Simulation summary

Compound & Space group & System & Functional & Work function φ [eV] \\
\hline
Pd6Hg2B & Fm-3m, No. 225 & (111) surface plane & r2SCAN & 4.65 \\